Simulation summary

Task: estimate the HSE06 ΔSCF on r2SCAN+rVV10 geometries result for a surface In atom (bonded to 5 O, and to N of the adsorbate; 1.3 Å below the adsorbate-free surface's top heavy atom; one of 2 alike) beside the adsorbed product of the step OH* + NH3 → NH2* + H2O on hydroxylated bixbyite In₂O₃(111) surface with 3.4 bridging OH groups per nm² (θ = 0.56 nm⁻²) (remark: the product may have lower forms).
Answer: In 3d5/2 binding energy shift relative to the substrate peak 0.14 eV

Task: estimate the r2SCAN ΔSCF on r2SCAN+rVV10 geometries result for an In atom (in C2H6In; bonded to 2 C, and to 2 O of the surface) of the adsorbed product of the step InMe3 → InMe2* + Me* on Mo(110) with half a monolayer of O adsorbed at three-fold hollows in a (2×1) pattern (θ = 0.89 nm⁻²) (remark: not checked against measurements; the product may have lower forms).
Answer: work-function-corrected In 3d5/2 core-level shift relative to In bonded to 3 C in gaseous InMe3 (adsorbate-free surface Φ added) -0.21 eV, initial-state part of the In 3d5/2 shift (relative to In bonded to 3 C in gaseous InMe3, after adding the adsorbate-free surface's work function) 1.70 eV and final-state (screening) part of the In 3d5/2 shift (relative to In bonded to 3 C in gaseous InMe3, after adding the adsorbate-free surface's work function) -1.91 eV